| Crystal | Space group | Case | Theory | Vacancy-induced change in total magnetic moment [μB] |
|---|---|---|---|---|
| VGaO₄ | Cmcm | neutral v_O | r2SCAN meta-GGA | 0.00 |